Simulation summary

compound & system & theory & length of the newly formed Si-Ge bond in the product [Å] & length of the newly formed Cl-Ge bond in the product [Å] \\
\hline
clean Ge(001)-2x1 with its in-plane lattice constant changed by −3.0% & reaction SiHCl3(g) → SiHCl2* + Cl* (dissociative adsorption; the two halves go to the two atoms of one dimer) at whichever two nearby dimer atoms give the lowest path (bare Ge and bare Ge), 2.41 nm² cell & r2SCAN+rVV10 & 2.36 & 2.20 \\